r²SCAN+U+rVV10 gives Co2CuBaCl8 [P-1, #2] an energy above hull (E_hull) of 71 meV per atom and a density ρ of 3.56 g/cm^3. r2SCAN meta-GGA predicts that Ga3Y7N2 [Cmmm, #65] has a volume of 22 Å³/atom. r2SCAN meta-GGA gives TbPd2Ge [Pnma] a modulus of rigidity of 45.1 GPa, a modulus of elasticity in tension of 121 GPa, a Poisson's ratio of 0.34, a density ρ of 10.1 g/cm^3, an inverse volume compressibility of 127 GPa and a universal anisotropy factor A_U of 0.21. r²SCAN+rVV10 predicts that AuRbSeS2 [C2/c, #15] has an average electron effective mass of 0.62 m₀. r2SCAN meta-GGA gives In5CrSr [P4/mmm, #123] a mean Bader atomic volume of strontium of 18.9 Å^3, a mean Bader atomic volume of chromium of 16.3 Å^3 and a mean Bader atomic volume of indium of 29.2 Å^3. r2SCAN meta-GGA gives CuY3S2 [Immm, #71] a ρλ product along the least favorable axis of 30.3 ×10⁻¹⁶ Ω m² and a spin polarisation of the current of 7 %. r2SCAN meta-GGA gives InAuPt2 [Pmmm, #47] a formation energy of -0.3 eV per atom. r2SCAN meta-GGA predicts that GaZn2NiLa [P4/mmm, #123] has a reflectivity at 450 nm of 49 %, a reflectivity at 550 nm of 55 %, a reflectivity at 633 nm of 53 % and a reflectivity at 650 nm of 54 %. r2SCAN meta-GGA gives Ta5W6Mo [Immm] a N(E_F) of 0.53 per eV per atom. r2SCAN meta-GGA gives VMnB [P-62m] a modulus of rigidity of 217 GPa, a modulus of elasticity in tension of 525 GPa, a Poisson's ratio of 0.21, a density ρ of 6.85 g/cm^3, an inverse volume compressibility of 302 GPa and a universal anisotropy factor A_U of 0.04. r2SCAN meta-GGA predicts that Sc8RhGa2 [C2/m] has an unscreened plasma frequency of 1.32 eV, an rms Fermi velocity ⟨v_F²⟩^(1/2) of 1.71 ×10⁵ m/s, a ρ·λ of 52.6 ×10⁻¹⁶ Ω m², a min. plasma freq. of 0.89 eV, a Drude plasma energy (maximum over directions) of 1.54 eV and a ρ_0λ along the best axis of 39.0 ×10⁻¹⁶ Ω m². r²SCAN+U+rVV10 predicts that Mn2LiK3Br9 [P-3m1, #164] has a mean Bader atomic volume of potassium of 23.5 Å^3, a mean Bader atomic volume of lithium of 3.7 Å^3, a mean Bader atomic volume of manganese of 11.1 Å^3 and a mean Bader atomic volume of bromine of 36.9 Å^3. r2SCAN meta-GGA predicts that Y2GeMoO8 [I-4] has an in-plane (ab) electron effective mass of 2.5 m₀. r2SCAN meta-GGA gives InIrRhNb [I-4m2, #119] a L* value of 78, a CIELAB a* of 0.00, a b* coordinate in CIELAB colour space of -3 and a C* (CIELAB color) of 3. r2SCAN meta-GGA predicts that BiGdF6 [Amm2, #38] has an energy above hull (E_hull) of 22 meV per atom, a cohesive energy per atom of 4.94 eV per atom, a density ρ of 7.66 g/cm^3 and an E_form (SOC) of -3.411 eV per atom. r2SCAN meta-GGA gives Mg3B7O13S [I-4c2] a V_zz(S) of 29.4 ×10²¹ V/m², a η_Q(S) of 0.12, a magnitude of e²qQ/h at the S site of 49.4 MHz and a highest NQR transition frequency for S of 24.7 MHz. r²SCAN+U+rVV10 gives MnKCsBr4 [P2_1/m, #11] a largest on-site spin moment (sphere-integrated) of 4.38 μB. r2SCAN meta-GGA predicts that In8PtSc2 [P4/mmm, #123] has a B_0 of 73 GPa. r2SCAN meta-GGA predicts that Sr2AgAu6Ga [C2/m] has a L* value of 83, a CIELAB a* of -2, a b* coordinate in CIELAB colour space of 4 and a C* (CIELAB color) of 4. r2SCAN meta-GGA gives AlGa6Sc [P4/mmm, #123] an unscreened plasma frequency of 6.68 eV, an rms Fermi velocity ⟨v_F²⟩^(1/2) of 8.65 ×10⁵ m/s, a ρ·λ of 10.2 ×10⁻¹⁶ Ω m², a min. plasma freq. of 6.54 eV, a Drude plasma energy (maximum over directions) of 6.97 eV and a ρ_0λ along the best axis of 9.70 ×10⁻¹⁶ Ω m². r²SCAN+U gives TaMnO4 [C2/m, #12] a per-atom electron population of the occupied Mn(3d) states of 4.9, a DOS-weighted average of E − E_VBM over occupied Mn 3d states of -3.62 eV, a per-atom electron population of the occupied Ta(5d) states of 2.3, a DOS-weighted average of E − E_VBM over occupied Ta 5d states of -4.41 eV, a per-atom electron population of the occupied O(2p) states of 5.0 and a DOS-weighted average of E − E_VBM over occupied O 2p states of -3.36 eV. r2SCAN meta-GGA gives V2FePtN [P4/mmm] a V magnetic moment of -0.71 μB, a Fe magnetic moment of 2.64 μB and a N magnetic moment of 0.07 μB. r2SCAN meta-GGA gives G-phase Co16Zr6Ge7 a zirconium 4d density of states at the Fermi energy per eV per zirconium atom of 0.39, a cobalt 3d density of states at the Fermi energy per eV per cobalt atom of 0.43, a germanium 4s density of states at the Fermi energy per eV per germanium atom of 0.008 and a germanium 4p density of states at the Fermi energy per eV per germanium atom of 0.17. r2SCAN meta-GGA predicts that Pt3Ni4Fe [Immm, #71] has an unscreened plasma frequency of 5.09 eV, an rms Fermi velocity ⟨v_F²⟩^(1/2) of 3.87 ×10⁵ m/s, a ρ·λ of 10.1 ×10⁻¹⁶ Ω m², a min. plasma freq. of 4.71 eV, a Drude plasma energy (maximum over directions) of 5.51 eV and a ρ_0λ along the best axis of 8.57 ×10⁻¹⁶ Ω m². r2SCAN meta-GGA gives MgTiCoNi [F-43m] a mean Bader atomic volume of magnesium of 5.0 Å^3, a mean Bader atomic volume of titanium of 10.5 Å^3, a mean Bader atomic volume of cobalt of 18.7 Å^3 and a mean Bader atomic volume of nickel of 19.2 Å^3. r²SCAN+rVV10 predicts that ZnBrF [P2_1/c, #14] has a volume of 24 Å³/atom. r2SCAN meta-GGA gives AuCuSe3 [Pnma, #62] a ⟨q_Bader⟩(Cu) of 0.46 e, a ⟨q_Bader⟩(Au) of 0.17 e and a ⟨q_Bader⟩(Se) of -0.21 e. r²SCAN+rVV10 predicts that PbC10N2H8Br2 [C2/m, #12] has an elastic constant C46 of -0.2 GPa. r2SCAN meta-GGA predicts that La3Si2O7Cl3 [P2_1, #4] has an elastic constant C11 of 145 GPa, an elastic constant C12 of 56.1 GPa, an elastic constant C13 of 59.5 GPa, an elastic constant C22 of 132 GPa, an elastic constant C23 of 52.8 GPa and an elastic constant C33 of 155 GPa. r²SCAN+rVV10 predicts that TlFr2Br4 [I4/mmm, #139] has an unscreened intraband plasma energy of 2.19 eV, a lowest principal unscreened plasma frequency of 0.10 eV, an energy of the lowest plasmon mode of 1.35 eV, an interband absorption edge of 1.97 eV, an optical transparency window width ΔE above the plasmon of 0.61 eV and a solar-weighted absorptance of an optically thick sample of 77 %. r²SCAN+rVV10 gives TmCe2K3S6 [C2/m, #12] a volume of 27 Å³/atom. r²SCAN+U+rVV10 predicts that Fe2HgRbBr8 [P-1, #2] has a formation energy of -0.8 eV per atom.